DFT results

Y5Cu4Al (space group P4/mmm) | MACE-MPA-0 (machine-learned potential) | volume per atom 21.8 A^3/atom
InGaAlP3 (space group Pm), neutral In-on-Al antisite (site 2 of 2), 24-atom cell, from the pure elements | DFT (r2SCAN) | E_form 0.78 eV
ThIrSi3 (space group I4mm) | DFT (PBEsol) | N(E) within ~0.2 eV of EF 0.409 states/eV per atom
In4S3Se3 (space group Pm) | sX-LDA | computed bandgap energy 0.88 eV
Ni2AgCuIn8(1 1 0) (space group P422), 9.3 Å thick film | hybrid DFT (HSE06) | computed bandgap energy 0.00 eV
Pt5Cu (space group P4/mmm), neutral O interstitial defect, 24-atom host supercell, Pt-rich regime | DFT (r2SCAN) | E_form 1.60 eV
BeZn2CdSeTe3 (space group Cm) | DFT (PBEsol) | hole conductivity effective mass (directional harmonic mean) 0.280 m₀ | Hill-averaged shear modulus GH 22.80 GPa | VRH-averaged elastic modulus E 59.56 GPa | max. Γ phonon freq. (computed cell) 436.6 cm-1 | BeZn3SeTe3–BeCd3SeTe3 mixing energy (Cm endmembers as reference) 10.48 meV per atom | ν_VRH 0.306
LaSeO3F(0 0 1) (space group P2_1/m), 13.4 Å thick film | DFT (PBEsol) | ionisation energy 5.51 eV
Mo5B3 (space group Fmmm), Ga atom occupying a B lattice site (10-fold site), 1 out of 12 | DFT (r2SCAN) | lattice constant a 8.390 Å | unit-cell edge length b 8.398 Å | cell length c 10.91 Å | average nearest-neighbor distance at the 10-coordinate dopant site 2.612 Å | relative change in volume per atom 2.309 %
Cd3Zn2S2Se3 (space group Cm), As substituting for Se (next to 1 Cd and 3 Zn), 1 in 9 | r²SCAN+D3(BJ) | substitution energy E_sub 2.18 eV
MgAu8Al2 (space group P-1), neutral Al-on-Au antisite (13-fold site), supercell size: 33 atoms | HSE12s | N(E) within ~0.4 eV of EF 0.201 states/eV per atom
AlB2-type hafnium diboride (space group P6/mmm) | HSE03 | N(E) within ~0.4 eV of EF 0.091 states/eV per atom
LaRuIn (space group P31m), neutral La-on-Ru antisite (next to 3 In and 6 La), 27-atom cell, from the pure elements | DFT (r2SCAN) | E_form 0.91 eV
In2GaAsSb2 (space group I-4m2) | DFT (PBEsol) | bulk modulus B 49 GPa
TiMo3S7Te (space group P3m1) | hybrid DFT (HSE06) | maximum local spin moment 0.588 μB
MgPbSSe(11-20) (space group P-6m2), 6.0 Å thick film | SCAN+rVV10 (remark: doubtful: it includes the strain energy of another functional's geometry) | surface energy σ 0.67 J/m2
CsLiCu2Br4 (space group I222) | hybrid DFT (HSE06) | computed bandgap energy 3.76 eV
Mo2NbVSe8 (space group Pmm2) | BEEF-vdW | volume per atom 22.3 A^3/atom
ScZrGa4(0 1 0) (space group Imm2), 6.6 Å thick film | PET-OMAD-S (machine-learned potential) | surface energy σ 1.50 J/m2
BaSn2O3 (space group Pca2_1), N atom occupying an O lattice site (site 2 of 3), 1 out of 12 | DFT (PBEsol) (remark: doubtful) | M_tot per cell 0.497 μB | maximum local spin moment 0.078 μB
AuAl(0 1 0) (space group Pnma), 3.5 Å thick film | LDA+SOC (remark: doubtful) | N(E) within ~0.2 eV of EF 0.405 states/eV per atom
β-mercury(II) sulfide, vanadium atom occupying a Hg lattice site, 1 out of 27 | DFT (PBEsol) (remark: doubtful: the moment doesn't fit the electron count, so bands are partly filled on this k-mesh) | M_tot per cell 2.25 μB | maximum local spin moment 1.653 μB
Rb2KTlI4 (space group P2/m), neutral I monovacancy (next to 1 K, 3 Rb and 2 Tl), supercell size: 32 atoms | DFT (PBEsol) | M_tot per cell 1 μB | maximum local spin moment 0.136 μB
NbNiSi (space group P4/nmm) | DFT (PBEsol) | N(E) within ~0.4 eV of EF 0.682 states/eV per atom